| formula | space group | case | theory | remark | result | experiment |
|---|---|---|---|---|---|---|
| Ti₄In₂C | I4₁/amd, No. 141 | Nb_Ti defect (13-fold site), 1 out of 16 | r²SCAN | - | unit-cell edge length a 4.202 Å; lattice constant c 25.89 Å; mean separation between the doped site and its nearest neighbour (NN) 2.218 Å; ΔV/V (per-atom volumes) 0.194 % | - |
| BaSr2Ag6 | P6/mmm | (10-10) surface, 21.4 Å film | LDA | doubtful: it includes the strain energy of another functional's geometry | surface energy 1.01 J m-2 | - |
| Cd₂Hg₃Zn₂Te₇ | Cm, No. 8 | Se_Te defect (site 3 of 7), 1 out of 21 | r²SCAN | - | ΔE_sub -0.07 eV | - |
| MgTiAu₄ | P4/mmm, No. 123 | (110) facet, 9.6 Å thick layer | MS1 | - | electronic density of states near the Fermi level (within about 0.2 eV) 0.646 states/eV per atom | - |
| NbAuAl | P6̄m2, No. 187 | - | HSE | - | calculated band gap 0.00 eV | - |
| ordered Ba₀.₇₅Sr₀.₂₅Mg₂ | R3m, No. 160 | neutral v_Sr defect, pure-element reservoirs, 48-atom supercell | MACE-MPA-0 (machine-learned potential) | - | E_form 1.40 eV | - |
| Mo₂Sb₃ | C2/m, No. 12 | - | r²SCAN | - | atomic volume 21.3 Å³/atom | - |
| Zn₂In₂S₅ | R3m, No. 160 | Br_S defect (next to 1 Zn), 1 out of 20 | LDA | doubtful: it includes the strain energy of another functional's geometry | ΔE_sub 0.34 eV | - |
| YBi₃C₆N₁₂ | R3, No. 146 | - | MACE-MPA-0 (machine-learned potential) | - | atomic volume 17.3 Å³/atom | - |
| 1T-PdTe₂ | - | Fe_Pd defect, 1 out of 9 | GGA-PBEsol | - | ΔE_sub 0.66 eV | - |
| Mg4IrZn | I4/m | Au substituting for Ir, 1 in 10 | optB88-vdW | - | electronic density of states near the Fermi level (within about 0.4 eV) 0.407 states/eV per atom | - |
| Mn2IrAl | F-43m | (110) surface, 8.3 Å film | HSE | - | calculated band gap 0.00 eV | - |
| MoPd9Ag2 | P4/mmm | neutral Pd vacancy (site 2 of 4), 24-atom cell, from the pure elements | HSE | doubtful: it includes the strain energy of another functional's geometry | E_form 1.09 eV | - |
| ZrTeSe4 | C2/m | - | rVV10 | without LO-TO splitting | ω_max(Γ) 220 1/cm | - |
| NbW2Mo | F-43m | - | HSE | - | calculated band gap 0.00 eV | - |
| In5P2Sb3 | Immm | - | SevenNet-l3i5 (machine-learned potential) | - | atomic volume 25.8 Å³/atom | - |
| Ta₈Co₃NiAl₁₂ | R3̄m, No. 166 | - | BEEF-vdW | - | heat of formation -0.42 eV/atom | - |
| PdAuAgCu | P4mm, No. 99 | - | r²SCAN | - | calculated band gap 0.00 eV | - |
| LiSr₂RuO₆ | I4/m, No. 87 | (100) facet, 8.2 Å thick layer | HSE | doubtful: the cells may differ in a second way, such as a distortion that only some of them made, so their differences needn't come from the stated change | E_vac − EF 5.84 eV | - |
| Pt₉AlSn₂ | P4/mmm, No. 123 | Ni_Pt defect (site 3 of 4), 1 out of 36 | MACE-MPA-0 (machine-learned potential) | - | ΔE_sub 0.27 eV | - |
| NbGe₂ | P3₂12, No. 153 | - | HSE | - | electronic density of states near the Fermi level (within about 0.4 eV) 0.294 states/eV per atom | - |
| ordered Sr₀.₅Ca₀.₅F | R3̄m, No. 166 | (101̄0) facet, 11.8 Å thick layer | r²SCAN | - | avg. NN distance rNN 2.278 Å; extent of the slab's atomic coordinates along the surface normal 10.57 Å; separation of the closest pair of atoms 2.103 Å | - |
| PbSeO4 | P21/c | neutral Pb vacancy, 24-atom cell, from the pure elements | mBEEF | doubtful: it includes the strain energy of another functional's geometry | E_form 6.75 eV | - |
| Sc₂CoSnO₆ | R3, No. 146 | N_O defect (site 1 of 2), 1 out of 24 | r²SCAN | - | calculated highest occupied to lowest unoccupied eigenvalue gap 0.431 eV | - |
| MgTaIrZn | F4̄3m, No. 216 | - | r²SCAN | doubtful: the gap is so narrow that the bands may be crossed or inverted | calculated band gap 0.09 eV | - |
| TiBi₂ | - | (101) slab, roughly 9 Å in thickness, outermost Bi sites occupied by As | r²SCAN | - | electronic density of states near the Fermi level (within about 0.2 eV) 0.636 states/eV per atom | - |
| SrB2PbO6 | R-3 | - | HSE | - | calculated highest occupied to lowest unoccupied eigenvalue gap 3.588 eV | - |
| Mg2Hf2Pt4SbAs3 | C2 | - | GGA-PBEsol | - | MgHfPt₂Sb₂–MgHfPt₂As₂ mixing energy (I4̄2d endmembers as reference) 12.20 meV/atom | - |
| HfZrPd₂Cu₂Al₂ | P4̄m2, No. 115 | neutral v_Hf defect, pure-element reservoirs, 32-atom supercell | HSE | doubtful: it includes the strain energy of another functional's geometry | E_form 1.60 eV | - |
| SnS₂ | Fd3̄m, No. 227 | - | vdW-DF-cx | - | calculated maximum gap around the Fermi energy 1.225 eV; calculated highest occupied to lowest unoccupied eigenvalue gap 1.225 eV | SnS2 (hexagonal, P-3m1): band gap = 2.22 eV (300 K) |
| ZrNb2VN4 | Imm2 | (100) surface, 4.5 Å film | HSE | - | E_vac − EF 3.83 eV | - |
| NaBTiO₄ | I4̄, No. 82 | (100) facet, 7.4 Å thick layer | r²SCAN | - | valence band maximum below the vacuum level 5.41 eV | - |